Calculated properties

Crystal & Symmetry & Theory & Temperature coefficient of resistivity at 300 K [% per K] & Electrical resistivity at 77 K [μΩ cm] & 8 nm wire resistivity at 300 K along the best of three axes [μΩ cm] & Current-weighted MFP at 300 K [nm] & Drude scattering time τ at 300 K [fs] & Electronic contribution to the thermal conductivity at 300 K (Wiedemann–Franz law) [W/(m·K)] \\
\hline
PtZn$_3$ & I4/mmm, tetragonal & PBEsol + SOC & 0.35 & 2.2 & 22 & 12 & 11 & 69 \\
Zr$_3$NiO & Cmcm, orthorhombic & DFT (r2SCAN) & 0.36 & 11 & 62 & 2.7 & 6.6 & 11 \\
LaPt & Cmcm, orthorhombic & DFT (r2SCAN) & 0.34 & 4.0 & 22 & 6.5 & 9.4 & 40 \\
D03 TaW$_3$ & - & DFT (r2SCAN) & 0.37 & 0.62 & 19 & 22 & 21 & 160 \\
Zr$_2$CuSb$_3$ & P$\bar{4}$m2, tetragonal & DFT (r2SCAN) & 0.35 & 7.2 & 51 & 5.9 & 9.7 & 18 \\
ThRhGa & P$\bar{6}$2m, hexagonal & PBEsol + SOC & 0.35 & 8.5 & 41 & 4.3 & 11 & 16 \\
CaAu$_2$Si$_2$ & I4/mmm, tetragonal & DFT (r2SCAN) & 0.36 & 2.4 & 26 & 11 & 11 & 54 \\
YRu4B4 & I41/acd & DFT (PBEsol) & 0.41 & 17 & 140 & 1.3 & 6.6 & 5.1 \\
Ho$_2$NiGe$_6$ & Amm2, orthorhombic & DFT (r2SCAN) & 0.35 & 7.7 & 45 & 6.4 & 7.3 & 19 \\
Ta$_8$W & I4/mmm, tetragonal & DFT (r2SCAN) & 0.35 & 3.4 & 18 & 3.7 & 5.6 & 40 \\
Hf6PtAl2 & P-62m & PBEsol + SOC & 0.34 & 23 & 52 & 1.7 & 3.5 & 7.1 \\
Y$_2$NiCu & Amm2, orthorhombic & DFT (r2SCAN) & 0.35 & 4.4 & 29 & 6.6 & 13 & 30 \\
Ba2IrCu & R3m & DFT (r2SCAN) & 0.34 & 4.6 & 43 & 29 & 50 & 34 \\
BaPtSb & P$\bar{6}$m2, hexagonal & PBEsol + SOC & 0.34 & 13 & 50 & 3.2 & 5.0 & 13 \\
Y$_3$SiTe$_2$ & Immm, orthorhombic & DFT (r2SCAN) & 0.36 & 4.2 & 37 & 10 & 15 & 29 \\
HfTa$_2$C$_3$ & Immm, orthorhombic & PBEsol + SOC & 0.43 & 2.1 & 21 & 6.1 & 6.9 & 46 \\
Nb$_7$Ru$_6$B$_8$ & P6/m, hexagonal & DFT (r2SCAN) & 0.43 & 7.3 & 44 & 3.6 & 9.8 & 9.6 \\
HfCuGe$_2$ & P4/nmm, tetragonal & DFT (r2SCAN) & 0.36 & 3.3 & 33 & 7.1 & 9.5 & 34 \\
CsCl-type YIn & - & DFT (r2SCAN) & 0.34 & 5.9 & 53 & 8.7 & 12 & 26 \\
DyCuAl & P-62m & DFT (r2SCAN) & 0.36 & 6.4 & 36 & 4.7 & 9.1 & 20 \\
Mg4RhPtSi2 & P-6m2 & PBEsol + SOC & 0.39 & 1.0 & 15 & 24 & 27 & 91 \\
HfZn$_2$Sn & P4/mmm, tetragonal & DFT (r2SCAN) & 0.35 & 2.1 & 31 & 13 & 12 & 63 \\
WRh$_3$ & P6$_3$/mmc, hexagonal & PBEsol + SOC & 0.38 & 2.5 & 24 & 6.6 & 12 & 36 \\
LaPdGa & Pnma & DFT (r2SCAN) & 0.34 & 17 & 90 & 4.5 & 8.4 & 9.2 \\